DFT results

| Formula | Symmetry | Method | Result |
|---|---|---|---|
| tetragonal Ag1 Ca2 Pt4 Si3 | P-4m2, #115 | r²SCAN | reflectivity (450 nm) 43 %; reflectivity (550 nm) 60 %; reflectivity (633 nm) 60 %; reflectivity (650 nm) 61 % |
| tetragonal Ag1 Bi4 Y2 | P-4m2, #115 | r²SCAN+rVV10 | mean net atomic charge of Y from Bader analysis 1.65 e; mean net atomic charge of Ag from Bader analysis -0.58 e; mean net atomic charge of Bi from Bader analysis -0.68 e |